{"formula": "rock-salt AgCl", "sg": "Fm-3m", "case": "(001) surface, 16.3 Å film", "xc": "r²SCAN", "surface energy σ [J m⁻²]": 0.23}
{"formula": "β-GaS", "sg": "P63/mmc", "xc": "SevenNet-l3i5+D3(BJ) (machine-learned potential)", "formation enthalpy [eV/atom]": -0.73, "experiment": "formation enthalpy = -209.2 kJ/mol (hexagonal, 298 K)"}
{"formula": "Ba2ZrSnO6", "sg": "P4/mmm", "case": "Nb substituting for Zr, 1 in 4", "xc": "r²SCAN", "a-axis length [angstrom]": 4.177, "cell parameter along the c axis [angstrom]": 8.345, "mean distance between the dopant and its 6 nearest neighbours [angstrom]": 2.013, "relative change in mean atomic volume [%]": 0.284}
{"formula": "beta-trisilicon tetranitride(0001) slab", "case": "7.3 Å film", "xc": "PBE", "E_vac − E_CBM [eV]": 3.91, "experiment": "Si3N4 (amorphous): electron affinity = 2 eV"}